Computed values

| compound | space group | experimental value | functional | formation energy from the elements [eV per atom] |
|---|---|---|---|---|
| hexagonal LaF3 | No. 194 | LaF3 (hexagonal, P-3c1): formation enthalpy -1700 kJ/mol (298 K) | DFT-r2SCAN | -4.49 |
| perovskite InBiO3 | No. 33 | - | DFT-HSE06 | -1.33 |
| Mg6V4As2O21 | C2 | - | DFT-r2SCAN | -2.53 |
| orthorhombic Bi4O7 | No. 19 | - | r2SCAN+rVV10 | -1.25 |
| Na3BF6 | Fm-3m | - | r2SCAN+rVV10 | -2.80 |
| orthorhombic AgRbCl2 | No. 63 | - | DFT-HSE06 | -1.36 |
| orthorhombic K2O | No. 62 | K2O (Fm-3m): formation enthalpy -86 kcal/mol (298 K) | HSE06+D3 | -1.17 |
| hexagonal Ta2CP | No. 194 | - | DFT-r2SCAN | -0.83 |